compound & space group & case & theory & remark & E_form [eV] \\
\hline
ordered Cd₀.₂₅Zn₀.₇₅O & P2₁ & neutral cadmium self-interstitial (Cdᵢ), 32-atom host supercell, chemical potentials taken from the elemental phases & LDA & doubtful: it includes the strain energy of another functional's geometry & 1.62 \\
ordered Si₀.₅Ge₀.₃Sn₀.₂ & Imm2 & neutral antisite silicon on the germanium sublattice (Si_Ge) (site 3 of 3), 30-atom host supercell, chemical potentials taken from the elemental phases & r2SCAN & - & 0.05 \\
RhPO₅ & C2/c & neutral rhodium vacancy (V_Rh), 28-atom host supercell, chemical potentials taken from the elemental phases & MACE-MPA-0 (machine-learned potential) & - & 7.06 \\
Fe₃Pd₁₃ & Amm2 & neutral palladium vacancy (V_Pd) (site 4 of 7), 32-site supercell, μ_Pd at the Pd-rich limit & HSE06 & doubtful: it includes the strain energy of another functional's geometry & 1.45 \\
ordered Ta₁.₅Nb₀.₅VC₃ & P4mm & neutral vanadium vacancy (Vac_V) (site 2 of 2), 48-atom host supercell, chemical potentials taken from the elemental phases & PET-OMat-S (machine-learned potential) & - & 3.72 \\
Sc6Sb2P & P-62m & neutral Sc interstitial, 27-atom cell, from the pure elements & r²SCAN+rVV10 & - & 3.51 \\
ordered CdS₀.₅Se₀.₅ & Pmmn & neutral antisite sulfur on the selenium sublattice (S_Se), 32-atom host supercell, chemical potentials taken from the elemental phases & PBEsol & - & -0.15 \\
TaNb3N4 & Amm2 & neutral Nb vacancy (site 3 of 3), 24-atom cell, from the pure elements & TM & doubtful: it includes the strain energy of another functional's geometry & 3.89 \\
Ni₇Si & Fm3̄m & neutral carbon interstitial (Cᵢ), 32-site supercell, μ_Ni at the Ni-rich limit & LDA & doubtful: it includes the strain energy of another functional's geometry & 1.02 \\
Ga6AlAs7 & Imm2 & neutral Ga vacancy (site 3 of 3), 28-atom cell, from the pure elements & HSE06 & doubtful: it includes the strain energy of another functional's geometry & 4.26 \\
ordered Pb₂SnSe₂.₅Te₀.₅ & P3m1 & neutral selenium vacancy (V_Se) (site 5 of 5), 36-atom host supercell, chemical potentials taken from the elemental phases & PBEsol & doubtful & 2.02 \\
NbMoPt₁₄ & P4/mmm & neutral platinum vacancy (V_Pt) (site 4 of 5), 32-atom host supercell, chemical potentials taken from the elemental phases & PBEsol & - & 1.54 \\
ordered In₀.₂₅Ga₀.₂₅Al₀.₅P & I4̄ & neutral phosphorus vacancy (V_P), 32-atom host supercell, chemical potentials taken from the elemental phases & TM & doubtful: it includes the strain energy of another functional's geometry & 3.42 \\
ScPdAg & Cmcm & neutral Sc vacancy, 36-atom cell, from the pure elements & PBEsol & - & 2.81 \\
Sc₃Ir₂Co & P3̄m1 & neutral iridium vacancy (V_Ir) (site 1 of 3), 36-atom host supercell, chemical potentials taken from the elemental phases & r2SCAN & - & 3.55 \\
RbNa₂Cu₃P₂ & R3̄m & neutral sodium vacancy (V_Na), 32-atom host supercell, chemical potentials taken from the elemental phases & SevenNet-l3i5 (machine-learned potential) & - & 0.94 \\
CaLa4Te5 & I4/m & neutral C interstitial, 30-atom cell, from the pure elements & PBEsol & - & 1.59 \\
ordered In₀.₂₅Ga₀.₅Al₀.₂₅Sb & I4̄ & neutral antisite antimony on the aluminum sublattice (Sb_Al), 32-atom host supercell, chemical potentials taken from the elemental phases & HSE06 & doubtful: it includes the strain energy of another functional's geometry & 2.16 \\
Ta₃NiS₆ & P6₃22 & neutral antisite nickel on the tantalum sublattice (Ni_Ta) (site 2 of 2), 40-atom host supercell, chemical potentials taken from the elemental phases & HSE06 & doubtful: it includes the strain energy of another functional's geometry & 3.88 \\
post-perovskite NaZnF3 & Cmcm & neutral F vacancy (site 2 of 2), 30-atom cell, from the pure elements & PBEsol & - & 5.38 \\
W₃Ag & Pm3̄m & neutral antisite silver on the tungsten sublattice (Ag_W), 32-site supercell, μ_W at the W-rich limit & PET-MAD-S 1.6 (machine-learned potential) & - & -1.63 \\
ordered ZnS₀.₄Se₀.₂Te₀.₄ & Cm & neutral selenium self-interstitial (Seᵢ), 30-atom host supercell, chemical potentials taken from the elemental phases & PET-OMAD-S (machine-learned potential) & - & 1.94 \\
Ge₂Bi₂STe₄ & R3m & neutral antisite bismuth on the germanium sublattice (Bi_Ge) (next to 3 S), 36-atom host supercell, chemical potentials taken from the elemental phases & rVV10 & - & -0.10 \\
SrLa₃Rh₈ & R3m & neutral antisite strontium on the lanthanum sublattice (Sr_La) (next to 1 La, 12 Rh and 3 Sr), 36-atom host supercell, chemical potentials taken from the elemental phases & r²SCAN+SOC & doubtful: it includes the strain energy of another functional's geometry & 1.28 \\